DFT results

formula	symmetry	system	theory	remark	axial ¹⁸³W hyperfine coupling b (A∥ = a + 2b) [MHz]
Hf1 O4 Zr1	Pc	aluminum incorporated on the hafnium sublattice paired with tungsten incorporated on the hafnium sublattice (AlHf–WHf), polar orthorhombic phase, Hf and Zr in alternate (001) planes, charge -2, spin 3/2, about C1 symmetry, nucleus: W with 6 O at 2.07 to 2.17 Å, part of the defect and with the most spin	PBEsol on HSE06 geometries	transition-metal guests' couplings missed their lab check; the orbital term is left out, and may be large; the isotropic part lacks core polarization	2.69